Calculated properties

Within PET-OMat-S+D3(BJ) (machine-learned potential), C2H6Br5SeTa (Cmc21) (at 1 GPa) is found to have a volume of 18.2 Å³/atom.

titanium orthosilicate (Pmmm, No. 47) (-1% biaxial strain in the (001) plane) was studied in PET-OMat-S (machine-learned potential), where its volume equals 9.3 Å³/atom.